Calculated properties

Q: What does r2SCAN give for Ag substituting for Pd (next to 2 Ga, 8 Pd and 2 Zr) in ZrPd6Ga (space group P4/mmm) (1 in 24)?
A: The substitution energy E_sub is 0.6 eV.

Q: What does r²SCAN+D3(BJ) give for a Na-for-Cu substitution in güggenite (MgCu2O3) (12.5% Na-doped)?
A: The DOS within ~0.4 eV of E_F is 0.345 states/eV per atom.

Task: estimate the r2SCAN result for a neutral Ge-on-Sn antisite (site 1 of 2) in Sn2Si6C7Ge (space group #8) (32-atom simulation cell).
Answer: DOS within ~0.4 eV of E_F 0.060 states/eV per atom

Task: estimate the mTASK result for the (010) YIr2B2 surface (space group #70) (6.9 Å thick film).
Answer: vacuum work function 4.2 eV

Task: estimate the r2SCAN result for a neutral Ga vacancy defect (site 1 of 2) in SrGa4O7 (space group #31) (48-atom simulation cell).
Answer: avg. 1NN radial relaxation around the defect (+ outward, − inward) -0.114 Å and maximum atomic displacement in the host lattice 0.951 Å

Task: estimate the r2SCAN result for the (010) La3Rh2In3 surface (space group #12) (9.6 Å thick film).
Answer: vacuum work function 3.4 eV

Task: estimate the optB88-vdW result for a neutral Cu interstitial in Cd2STe (space group Pmn21) (32-atom cell, from the pure elements) (remark: doubtful: it includes the strain energy of another functional's geometry).
Answer: E_form 1.8 eV

Q: What does PBEsol give for a neutral Mg-on-Sn antisite (site 3 of 3) in MgLa2Pt3Sn4 (space group P-4m2) (30-atom cell, from the pure elements)?
A: The E_form is 1.3 eV.